DFT results

| formula | symmetry | functional | result |
|---|---|---|---|
| GaNa3Se3 | P2_1/c | r²SCAN+rVV10 | hole effective mass at 28° from the a axis 1.4 mₑ; effective mass of holes at 28° to the ab-plane normal 3.4 mₑ; hole eff. mass (b direction) 4.5 mₑ |
| MgZrPd2Bi2 | I-42d | hybrid DFT (HSE06) | computed band gap 0.00 eV |